Calculated properties

When the splitting of surface-bound CH₂CHCCH into surface-bound CH₂CHCC and one hydrogen adatom on the (001) face of beta-Mo₂N terminated by molybdenum and nitrogen is calculated with RPBE//rev-vdW-DF2 (remark: not checked against measurements; the program warned about an electronic state), the reaction energy (each species adsorbed separately) is -0.01 eV.

When the reaction RhF5* + AlH3F* → RhHF5* + AlH2F* on Rh(111) is calculated with rev-vdW-DF2 (remark: this method puts whole depositions too far uphill; a bond is so stretched that an adsorbate may be little more than its pieces), the reaction energy (each species adsorbed separately) is 0.81 eV.

When the reaction N-H* + HfCl4 → N-HfCl3* + HCl on β-phase Si₃N₄(0001) covered by 6.0 OH and 6.0 NH per nm² (1.50 nm² supercell) is calculated with rev-vdW-DF2//r2SCAN+rVV10 (remark: not checked against measurements; other bonds change too; the slab has a lower form), the reaction energy (from the separated reactants to the adsorbed products) is 0.35 eV, the reaction energy (from the separated reactants to the separated products) is 0.74 eV and the desorption energy of the gaseous product is 0.40 eV.

We ran optB88-vdW//rev-vdW-DF2 on CH₃C(C)CH₃(a) → CH₃C(C)CH₂(a) + H(a) on the Mo(110) facet (remark: not checked against measurements) and found that its reaction energy (each species adsorbed separately) is -0.59 eV.

We ran rev-vdW-DF2//r2SCAN+rVV10 on the reaction Bi (second layer) + Si (top layer) → Bi (top layer) + Si (second layer) (direct exchange between the top two layers; the two bonded atoms swap places directly, with no adatom or vacancy to help) on 2×1-reconstructed clean Si(001) surface at −1.5% biaxial in-plane strain (2.29 nm² surface cell) (remark: not checked against measurements) and found that its reaction energy is -1.56 eV.

We ran rev-vdW-DF2//r2SCAN+rVV10 on the reaction HfCp(NMe2)3 → C11H22HfN3* + H* (by C-H scission; HfCp(NMe2)3 = (cyclopentadienyl)tris(dimethylamido)hafnium) at a full inhibitor layer of C6H6 (bound by C6H6 → C6H6*; 2.5 per nm²), less one molecule per cell, on bare Ru(0001) slab (1.57 nm² supercell) (remark: not checked against measurements; the inhibitors move aside, over an unknown barrier) and found that its reaction energy (from the separated reactants to the adsorbed products) is -1.34 eV.

We ran RPBE//rev-vdW-DF2 on the conversion of adsorbed TaBr₅ and adsorbed AlI₂ into adsorbed TaBr₄ and adsorbed AlBrI₂ on Al-terminated Al₃Ta(110) (remark: this method puts whole depositions too far uphill) and found that its reaction energy (each species adsorbed separately) is -1.39 eV.

We ran optB88-vdW//rev-vdW-DF2 on the breakdown of surface-bound Al(CH₃CH(CH₃)O)(CH₃) into Al(CH₃) and CH₃CH(CH₃)O adsorbates on the aluminum-terminated (110) face of γ-phase TiAl (remark: this method puts whole depositions too far uphill) and found that its reaction energy (each species adsorbed separately) is 0.21 eV.

When the reaction Hf(NMe2)4 → HfC8H24N4(H)* (in which the surface's O-H bond parts, with what it took from the surface in brackets; Hf(NMe2)4 = tetrakis(dimethylamido)hafnium) at a full inhibitor layer of chlorotrimethylsilane (bound by SiMe3Cl + H* → SiC3H9* + HCl; 2.5 per nm²), less one molecule per cell, on a-HfO₂ (6.7 OH/nm²) (1.19 nm² supercell) is calculated with rev-vdW-DF2//r2SCAN+rVV10 (remark: not checked against measurements; a product has no bond to the surface, and might desorb; one patch of a glass that a learned potential made), the reaction energy (from the separated reactants to the adsorbed products) is -0.83 eV.

We ran r2SCAN+rVV10//rev-vdW-DF2 on AlHCl₂(a) → AlCl₂(a) + H(a) on the Ir(111) facet (remark: this method puts whole depositions too far uphill; a bond is so stretched that an adsorbate may be little more than its pieces) and found that its reaction energy (each species adsorbed separately) is 0.13 eV.

When H atom transfer from adsorbed CH₃CH₂CH₂C to the Si-terminated NbSi₂(10-12) surface, leaving CH₃CH₂CHC* is calculated with RPBE//rev-vdW-DF2 (remark: not checked against measurements), the reaction energy (each species adsorbed separately) is 0.23 eV.

When the reaction SiH2* → SiH* + H* (decomposition of an adsorbed fragment; the group's H moves to a surface Ge atom that is bonded to its site) bridging neighbouring atoms of two dimers in one row (Ge and Ge) on otherwise clean germanium(001)-2×1, strained by −1.5% in-plane (2.48 nm² surface cell) is calculated with r2SCAN+rVV10 (remark: not checked against measurements), the reaction energy is 0.43 eV and the reaction energy (to the product, at the best site found) is -0.23 eV.